formula & symmetry & system & theory & remark & result \\
\hline
orthorhombic InGaN2 (indium gallium nitride) & Pmc21, #26 & - & DFT (PBEsol) & - & largest N–ligand distance in the first coordination shell 2.169 Å \\
Ti2Nb3VN6 & Cm & -2% biaxial strain in the (001) plane & DFT (PBE) & - & largest N–ligand distance in the first coordination shell 2.314 Å; strain perpendicular to the (001) plane 1.574 % \\
orthorhombic Ta3N5 (tantalum nitride) & Cmcm, #63 & -3% (001) biaxial strain & DFT (PBEsol) & - & largest N–ligand distance in the first coordination shell 2.224 Å; strain perpendicular to the (001) plane 2.619 % \\
monoclinic Ga4Al4N7As & Pm, #6 & uniaxial strain ε = -1.6% along [100] & DFT (PBE) & - & largest N–ligand distance in the first coordination shell 2.030 Å; mean lateral strain ε_lat 0.416 % \\
monoclinic Ga3AlN4 (gallium aluminum nitride) & Pm, #6 & uniaxial strain ε = -1.2% along [010] & DFT (PBEsol) & - & largest N–ligand distance in the first coordination shell 1.959 Å; mean lateral strain ε_lat 0.292 % \\
orthorhombic In6AlBN2P6 & Imm2, #44 & uniaxial strain ε = +1.5% along [010] & DFT (PBE) & - & largest N–ligand distance in the first coordination shell 2.255 Å; mean lateral strain ε_lat -0.419 % \\
Sc2InN3 & Immm & +1.2% biaxial strain in the (001) plane & DFT (PBEsol) & - & largest N–ligand distance in the first coordination shell 2.335 Å; strain perpendicular to the (001) plane -0.657 % \\
orthorhombic Y2ScAsN4 & Pmm2, #25 & - & DFT (PBE) & - & largest N–ligand distance in the first coordination shell 2.381 Å \\
monoclinic Y2Sc3AlN6 (yttrium scandium aluminum nitride) & C2/m, #12 & pressure: 10 GPa & DFT (PBE) & - & largest N–ligand distance in the first coordination shell 2.371 Å; dilatation ΔV/V -4.822 % \\
Ti4V3MoN4 & Pmm2 & +3% biaxial strain in the (010) plane & DFT (PBEsol) & - & largest N–ligand distance in the first coordination shell 2.069 Å; strain perpendicular to the (010) plane -1.383 % \\
Ga3AlB2N6 & Cm & at 2.5 GPa & r2SCAN+D3(BJ) & doubtful: the result may have an error that comes from the set-up or the analysis & largest N–ligand distance in the first coordination shell 1.870 Å \\
orthorhombic GaB2N3 & Imm2, #44 & +0.8% (001) biaxial strain & DFT (PBEsol) & - & largest N–ligand distance in the first coordination shell 1.641 Å; strain perpendicular to the (001) plane -0.537 % \\